Crystal; Space group; Method; Calculated E_gap [eV]
RbCoAsCl6; C2; r²SCAN+U+rVV10; 2.83
Cs2TlCl4; I4/mmm; r²SCAN+rVV10; 0.00